Compound, Space group, System, measured, Theory, Remark, Computed energy gap [eV]
Rb2HfCl4Br2, I4/mmm, -, -, RS-DDH, -, 6.3
RuAgZn2, Fm-3m, -, -, DFT (LDA), -, 0.0
Y3BiSe4F4, P3m1, -, -, DD-RSH-CAM, -, 2.8
Cu2MgSiSe2Te2, Fmm2, -, -, GW (G0W0 from HSE06), -, 1.6
Cs3NaMoWO8, P3m1, "(0001)-plane biaxial strain: +1%, cell clamped out of plane", -, hybrid DFT (HSE06), -, 6.2
RbNiAsF6, P3, -, -, optPBE-vdW, -, 1.6
MgHg2ZnTe4, I-42m, -, -, DFT-PBEsol, -, 0.4
In4Ga2AlAsSb6, Cm, -, -, hybrid DFT (HSE06), -, 0.5
SrCdC2N4, Cmcm, -, -, hybrid DFT (HSE06), -, 3.7
Ti3SSe3Te2, P3m1, -, -, rev-vdW-DF2, -, 0.0
wurtzite MgSe, P63mc, under uniaxial strain of +2.25% in the [1-100] direction, "unstrained MgSe (zinc blende, F-43m): band gap = 4.05 eV (300 K)", hybrid DFT (HSE06), -, 3.6
PdS2Cl6, P-1, -, -, HSE06+D3, -, 3.1
Sc2OSeF2, R-3m, -, -, evGW@r²SCAN, -, 4.0
MgLaAg2Al, I-4m2, fixed MgLaCu2Al cell, -, hybrid DFT (HSE06), -, 0.0
BaY2O4, Fd-3m, ε_biax = +2.25% in the (110) plane, -, hybrid DFT (HSE06), -, 4.7
SrPbFeNbO6, F-43m, -, -, hybrid DFT (HSE06), not the ground state, 2.8
Si5C3, Amm2, under an applied pressure of 8 GPa, -, hybrid DFT (HSE06), -, 0.0
BaClBr, P4/nmm, -, -, DFT (r2SCAN), -, 5.2
Mg2Hg2SSe3, P3m1, fixed Cd2Hg2SSe3 cell, -, vdW-DF3-opt1, doubtful: the gap is so narrow that the bands may be crossed or inverted, 0.0
wurtzite BeTe, P63mc, ε_biax = -0.75% in the (11-20) plane, unstrained BeTe (F-43m): band gap = 2.8 eV, DFT (r2SCAN), -, 2.4
Ga3Al3B2P8, R3m, -, -, hybrid DFT (HSE06), -, 1.5
SrCO3, R3m, under uniaxial strain of +1% in the [1-100] direction, -, HSE12s, -, 6.7
V8Pd, I4/mmm, under an applied pressure of 3 GPa, -, HISS, -, 0.0
Sr2SiO4, I4/mmm, -, -, hybrid DFT (HSE06), -, 5.9